{"formula": "NiAuS2", "sg": "R-3m, No. 166", "xc": "HSE06", "sizes of the largest moments within atomic spheres (Ni) [μB]": 1.13}
{"formula": "La5Sn2OSe", "sg": "P4/mmm, No. 123", "xc": "r2SCAN+rVV10", "formation energy [eV per atom]": -1.63}
{"formula": "Ag2GeS3", "sg": "Cmc21, No. 36", "xc": "r²SCAN", "bulk over shear modulus": 3.91, "longitudinal sound speed [km/s]": 3.99, "transverse sound speed [km/s]": 1.74, "mean sound speed [km/s]": 1.96, "Debye temperature [K]": 208, "minimum lattice thermal conductivity [W/(m K)]": 0.52}
{"formula": "Cs2LiVS4", "sg": "Fddd", "xc": "r2SCAN+rVV10", "nearest neighbours (V–S) [Å]": 2.15, "nearest neighbours (Li–S) [Å]": 2.40, "nearest neighbours (Cs–S) [Å]": 3.52}
{"formula": "AgAuSb4", "sg": "P2/m", "xc": "r2SCAN+rVV10", "states at the Fermi level per eV per atom of its element (Ag 4d)": 0.066, "states at the Fermi level per eV per atom of its element (Au 5d)": 0.094, "states at the Fermi level per eV per atom of its element (Sb 5s)": 0.049, "states at the Fermi level per eV per atom of its element (Sb 5p)": 0.46}
{"formula": "KBe2B3O7", "sg": "C2/c, No. 15", "xc": "r2SCAN+SOC", "valence spin splitting [meV]": 0.00, "valence spin splitting coefficient α [eV Å]": 0.00, "conduction spin splitting [meV]": 0.00, "conduction spin splitting coefficient α [eV Å]": 0.00}
{"formula": "Hf2GeAs", "sg": "P4/mmm, No. 123", "xc": "r²SCAN", "states at the Fermi level per eV per atom of its element (Hf 5d)": 0.53, "states at the Fermi level per eV per atom of its element (Ge 4s)": 0.007, "states at the Fermi level per eV per atom of its element (Ge 4p)": 0.16, "states at the Fermi level per eV per atom of its element (As 4s)": 0.009, "states at the Fermi level per eV per atom of its element (As 4p)": 0.099}
{"formula": "Tb3OsO7", "sg": "Cmcm, No. 63", "xc": "r²SCAN", "electron density of states mass [m_e]": 3.4, "effective density of conduction states at 300 K [per cm³]": 1.6e+20, "distance to the next conduction band of its spin [eV]": 0.00, "hole mass [m_e]": 10, "hole density of states mass [m_e]": 12, "effective density of valence states at 300 K [per cm³]": 1.1e+21}